Simulation summary

K-doped tetragonal PbTiO3 (K on the Pb site at a head-to-tail 90° (101) domain wall), defect charge -1, position (0, 0, 0) in the cell of the nonpolar reference structure, wall area per defect 89 Å² | r2SCAN+rVV10 (remark: not checked against measurements; the periodic cell distorts the wall's potential step; uncorrected for its images' field, which can attract the wall) | Eb to the domain wall (positive if attractive): 0.083 eV | energy difference between the two domains (absolute value): 0.000 eV
vacancy on the O sublattice at the 180° ferroelectric domain wall on (010) in polar orthorhombic (Pca2₁) ZrO2, same tetragonal distortion in both domains, no polar-layer offset, q = 0, defect at nonpolar parent coordinates (0.25, 0.75, 0.25), 3-coordinate O site, 54 Å² of DW per defect | HSE06 on r2SCAN+rVV10 geometries (remark: not checked against measurements) | Eb to the domain wall (positive if attractive): 0.190 eV | energy difference between the two domains (absolute value): 0.001 eV
substitutional S on the O site at the 180° domain wall lying in the (21-30) plane of wurtzite ZnO, IDB* wall with one kink per 2.5 unit cells, moving by kink propagation, q = 0, wall area per defect 89 Å² | PBEsol on r2SCAN+rVV10 geometries (remark: not checked against measurements) | Eb to the domain wall (positive if attractive): 0.013 eV | energy difference between the two domains (absolute value): 0.001 eV
substitutional Y on the Al site at the 180° domain wall lying in the (10-10) plane of wurtzite AlN, zigzag IDB* under +4% biaxial strain normal to the polar axis, one defect in charge state 0 per 94 Å² of boundary | LDA on r2SCAN+rVV10 geometries (remark: not checked against measurements) | Eb to the domain wall (positive if attractive): 0.205 eV | energy difference between the two domains (absolute value): 0.000 eV
La_Hf–V_O pair at the 180° (100) DW in polar o-phase HfO2 (Pca2_1), tetragonal mode unflipped at the wall, zero polar-layer shift, total defect charge +1, sites (0, 0, 0) and (0.25, -0.25, -0.25) of the nonpolar prototype cell, 3-fold O site, areal pair density 1/(51 Å²) | LDA on r2SCAN+rVV10 geometries (remark: not checked against measurements; the wall slides freely from some places; the fixed cell favours places midway through a step; the wall is held partway through a step, so it depends on the defects' spacing; uncorrected for its images' field, which can attract the wall) | Eb to the domain wall (positive if attractive): 0.222 eV
Gd in place of Hf at the 180° domain wall on (010) in polar orthorhombic (Pca21) HfO2, with the tetragonal pattern reversed and the polar layers in register, which is locally Pbca, charge -1, defect at (0, 0, 0) of the non-polar parent's cell, one defect per 53 Å² of wall | PBEsol on r2SCAN+rVV10 geometries (remark: not checked against measurements; uncorrected for its images' field, which can attract the wall) | Eb to the domain wall (positive if attractive): 0.048 eV | energy difference between the two domains (absolute value): 0.000 eV
La dopant on the Hf site at the 180° (010) domain wall in orthorhombic Pca2_1 Hf0.5Zr0.5O2, with the tetragonal pattern kept and the polar layers in register, cations ordered in planes that alternate along c, at +1% biaxial strain across the polar axis, charge -1, defect at (0, 0, 0) of the non-polar parent's cell, one defect per 53 Å² of wall | r2SCAN on r2SCAN+rVV10 geometries (remark: not checked against measurements; uncorrected for its images' field, which can attract the wall) | Eb to the domain wall (positive if attractive): 0.143 eV | energy difference between the two domains (absolute value): 0.000 eV
a vacancy of N at the 180° domain wall on (10-10) in wurtzite AlN, the zigzag inversion boundary IDB*, at +4% biaxial strain across the polar axis, charge +1, one defect per 94 Å² of wall | HSE06 on r2SCAN+rVV10 geometries (remark: not checked against measurements; uncorrected for its images' field, which can attract the wall) | Eb to the domain wall (positive if attractive): 0.147 eV | energy difference between the two domains (absolute value): 0.000 eV
vacancy on the O sublattice at the 180° ferroelectric domain wall on (100) in polar orthorhombic (Pca2₁) Hf0.5Zr0.5O2, with the tetragonal pattern reversed and the polar layers in register, cations ordered in planes that alternate along c, charge +1, defect at (0.25, 0.75, 0.25) of the non-polar parent's cell, 3-fold O site, one defect per 51 Å² of wall | PBEsol on r2SCAN+rVV10 geometries (remark: not checked against measurements; the wall doesn't stay at some places; the wall slides freely from some places; uncorrected for its images' field, which can attract the wall) | Eb to the domain wall (positive if attractive): 0.527 eV
Sr_Hf–V_O pair at the 180° (100) DW in polar o-phase HfO2 (Pca2_1), with the tetragonal pattern reversed and the polar layers in register, charge 0, defect at (0, 0, 0) and (0.25, -0.25, 0.25) of the non-polar parent's cell, 3-fold O site, one defect per 51 Å² of wall | r2SCAN on r2SCAN+rVV10 geometries (remark: not checked against measurements; the wall slides freely from some places) | Eb to the domain wall (positive if attractive): 1.350 eV
Ga vacancy at the 180° domain wall on (21-30) in wurtzite GaN, IDB* wall with one kink per 2.5 unit cells, moving by kink propagation, q = -3, wall area per defect 87 Å² | HSE06 on r2SCAN+rVV10 geometries (remark: not checked against measurements; uncorrected for its images' field, which can attract the wall) | Eb to the domain wall (positive if attractive): 0.582 eV | energy difference between the two domains (absolute value): 0.000 eV
substitutional Ti on the Zn site at the 180° domain wall lying in the (21-30) plane of wurtzite ZnO, IDB* wall with one kink per 2.5 unit cells, moving by kink propagation, q = +2, wall area per defect 89 Å² | r2SCAN+rVV10 (remark: not checked against measurements; uncorrected for its images' field, which can attract the wall) | Eb to the domain wall (positive if attractive): 0.142 eV | energy difference between the two domains (absolute value): 0.000 eV
Al in place of Hf paired with a vacancy of O at the 180° domain wall on (110) in polar orthorhombic (Pca21) HfO2, with the tetragonal pattern reversed and the polar layers in register, charge +1, defect at (0, 0, 0) and (0.25, -0.25, 0.25) of the non-polar parent's cell, 3-fold O site, one defect per 73 Å² of wall | r2SCAN on r2SCAN+rVV10 geometries (remark: not checked against measurements; uncorrected for its images' field, which can attract the wall) | Eb to the domain wall (positive if attractive): 0.817 eV | energy difference between the two domains (absolute value): 0.001 eV
Hi⁺ bonded to O at the 180° domain boundary on the (010) plane in polar Pca2₁ Hf0.5Zr0.5O2, tetragonal pattern: kept, polar layers: in register, cation order: alternating planes along c, defect charge: +1, position in nonpolar parent cell: (0.25, 0.75, 0.25), O site coordination: 3, wall area per defect: 53 Å² | r2SCAN on r2SCAN+rVV10 geometries (remark: not checked against measurements; the proton changes its anion as the wall passes; a lower form on the path isn't counted; uncorrected for its images' field, which can attract the wall) | Eb to the domain wall (positive if attractive): -0.003 eV
Al dopant on the Hf site at the 180° (010) domain wall in orthorhombic Pca2_1 Hf0.5Zr0.5O2, cation-ordered (planes alternating along c), tetragonal pattern and polar-layer alignment preserved, q = -1 defect at (0, 0, 0) referred to the nonpolar parent cell, 53 Å² of boundary per defect | PBEsol on r2SCAN+rVV10 geometries (remark: not checked against measurements; the wall slides freely from some places; the wall is held partway through a step, so it depends on the defects' spacing; uncorrected for its images' field, which can attract the wall) | Eb to the domain wall (positive if attractive): 0.332 eV
Sc-doped tetragonal PbTiO3 (Sc on the Ti site at a head-to-tail 90° (101) domain wall), defect charge -1, position (0.5, 0.5, 0.5) in the cell of the nonpolar reference structure, wall area per defect 89 Å² | HSE06 on r2SCAN+rVV10 geometries (remark: not checked against measurements; the periodic cell distorts the wall's potential step; uncorrected for its images' field, which can attract the wall) | Eb to the domain wall (positive if attractive): 0.147 eV | energy difference between the two domains (absolute value): 0.000 eV
substitutional La on the Ga site at the 180° domain wall lying in the (10-10) plane of wurtzite GaN, zigzag IDB*, defect charge 0 e, 1 defect/99 Å² of domain wall | r2SCAN on r2SCAN+rVV10 geometries (remark: not checked against measurements) | Eb to the domain wall (positive if attractive): 0.133 eV | energy difference between the two domains (absolute value): 0.000 eV
substitutional Ta on the Ga site at the 180° domain wall lying in the (21-30) plane of wurtzite GaN, IDB* wall with one kink per 2.5 unit cells, moving by kink propagation, q = +2, wall area per defect 87 Å² | r2SCAN on r2SCAN+rVV10 geometries (remark: not checked against measurements; uncorrected for its images' field, which can attract the wall) | Eb to the domain wall (positive if attractive): 0.200 eV | energy difference between the two domains (absolute value): 0.000 eV
O vacancy at the 180° domain wall on (10-10) in wurtzite ZnO, zigzag IDB*, defect charge +2 e, 1 defect/201 Å² of domain wall | r2SCAN+rVV10 (remark: not checked against measurements; uncorrected for its images' field, which can attract the wall) | Eb to the domain wall (positive if attractive): 0.290 eV | energy difference between the two domains (absolute value): 0.001 eV
Hi⁺ bonded to O at the 180° domain boundary on the (010) plane in polar Pca2₁ ZrO2, opposite tetragonal distortion in the two domains, polar layers in registry, Pbca at the wall, q = +1, defect at (0.25, 0.75, 0.25) in the paraelectric parent cell, 3-fold O site, areal defect density 1/(54 Å²) | r2SCAN on r2SCAN+rVV10 geometries (remark: not checked against measurements; uncorrected for its images' field, which can attract the wall) | Eb to the domain wall (positive if attractive): 0.020 eV | energy difference between the two domains (absolute value): 0.001 eV
Sr in place of Al at the 180° domain wall on (10-10) in wurtzite AlN, the zigzag inversion boundary IDB*, charge -1, one defect per 93 Å² of wall | LDA on r2SCAN+rVV10 geometries (remark: not checked against measurements; a deeper place may be missing; uncorrected for its images' field, which can attract the wall) | Eb to the domain wall (positive if attractive): 0.082 eV
Ca in place of Ba at the 180° domain wall on (100) in tetragonal BaTiO3, with a and b clamped to SrTiO3, charge 0, defect at (0, 0, 0) of the non-polar parent's cell, one defect per 65 Å² of wall | HSE06 on r2SCAN+rVV10 geometries (remark: not checked against measurements; the defect partly reverses its neighbours) | Eb to the domain wall (positive if attractive): 0.000 eV | energy difference between the two domains (absolute value): 0.000 eV
substitutional Mg on the Ga site at the 180° domain wall lying in the (10-10) plane of wurtzite GaN, zigzag IDB*, defect charge -1 e, 1 defect/99 Å² of domain wall | r2SCAN on r2SCAN+rVV10 geometries (remark: not checked against measurements; uncorrected for its images' field, which can attract the wall) | Eb to the domain wall (positive if attractive): 0.095 eV | energy difference between the two domains (absolute value): 0.000 eV
N dopant on the O site at the 180° (100) domain wall in orthorhombic Pca2_1 Hf0.5Zr0.5O2, tetragonal pattern: kept, polar layers: in register, cation order: alternating planes along c, defect charge: -1, position in nonpolar parent cell: (0.25, 0.25, 0.25), O site coordination: 4, wall area per defect: 51 Å² | HSE06 on r2SCAN+rVV10 geometries (remark: not checked against measurements; the fixed cell favours places midway through a step; uncorrected for its images' field, which can attract the wall) | Eb to the domain wall (positive if attractive): -0.018 eV
N in place of O at the 180° domain wall on (100) in polar orthorhombic (Pca21) HfO2, with the tetragonal pattern kept and the polar layers in register, charge -1, defect at (0.25, 0.75, 0.25) of the non-polar parent's cell, 3-fold O site, one defect per 51 Å² of wall | PBEsol on r2SCAN+rVV10 geometries (remark: not checked against measurements; the fixed cell favours places midway through a step; uncorrected for its images' field, which can attract the wall) | Eb to the domain wall (positive if attractive): 0.065 eV
substitutional Be on the Al site at the 180° domain wall lying in the (10-10) plane of wurtzite AlN, zigzag IDB*, defect charge -1 e, 1 defect/93 Å² of domain wall | r2SCAN on r2SCAN+rVV10 geometries (remark: not checked against measurements; uncorrected for its images' field, which can attract the wall) | Eb to the domain wall (positive if attractive): 0.160 eV | energy difference between the two domains (absolute value): 0.000 eV
a vacancy of O at the 180° domain wall on (100) in tetragonal PbTiO3, with a and b clamped to SrTiO3, charge +2, defect at (0, 0.5, 0.5) of the non-polar parent's cell, one defect per 65 Å² of wall | r2SCAN+rVV10 (remark: not checked against measurements; uncorrected for its images' field, which can attract the wall) | Eb to the domain wall (positive if attractive): 0.295 eV | energy difference between the two domains (absolute value): 0.001 eV
Sc_Al–Sc_Al pair at the 180° (10-10) domain wall in wurtzite AlN, zigzag IDB*, q = 0, defect sites (0.333, 0.667, 0) and (0.333, -0.333, 0) in the nonpolar parent cell, 1 defect per 93 Å² | PBEsol on r2SCAN+rVV10 geometries (remark: not checked against measurements) | Eb to the domain wall (positive if attractive): 0.126 eV | energy difference between the two domains (absolute value): 0.001 eV
Er dopant on the Hf site at the 180° (010) domain wall in orthorhombic Pca2_1 Hf0.5Zr0.5O2, opposite sign of tetragonal distortion in the two domains, no polar-layer offset, local Pbca structure, cations layered along [001], defect of charge -1 at fractional coordinates (0, 0, 0) of the paraelectric parent, wall area 53 Å² per defect | HSE06 on r2SCAN+rVV10 geometries (remark: not checked against measurements; uncorrected for its images' field, which can attract the wall) | Eb to the domain wall (positive if attractive): 0.046 eV | energy difference between the two domains (absolute value): 0.001 eV
Hi⁺ bonded to O at the 180° domain boundary on the (100) plane in polar Pca2₁ HfO2, with the tetragonal pattern reversed and the polar layers in register, charge +1, defect at (0.25, 0.75, 0.25) of the non-polar parent's cell, 3-fold O site, one defect per 51 Å² of wall | HSE06 on r2SCAN+rVV10 geometries (remark: not checked against measurements; uncorrected for its images' field, which can attract the wall) | Eb to the domain wall (positive if attractive): 0.376 eV | energy difference between the two domains (absolute value): 0.005 eV
substitutional Ga on the Al site at the 180° domain wall lying in the (11-20) plane of wurtzite AlN, IDB in the armchair configuration, defect charge q = 0, DW area of 107 Å² per defect | r2SCAN on r2SCAN+rVV10 geometries (remark: not checked against measurements) | Eb to the domain wall (positive if attractive): 0.002 eV | energy difference between the two domains (absolute value): 0.000 eV
Sr dopant on the Zr site at the 180° (010) domain wall in orthorhombic Pca2_1 ZrO2, tetragonal mode preserved across the wall, polar layers in registry, charge state -2, defect at (0, 0, 0) in the nonpolar parent cell, one defect per 54 Å² of wall | LDA on r2SCAN+rVV10 geometries (remark: not checked against measurements; the periodic cell distorts the wall's potential step; the wall slides freely from some places; uncorrected for its images' field, which can attract the wall) | Eb to the domain wall (positive if attractive): 0.269 eV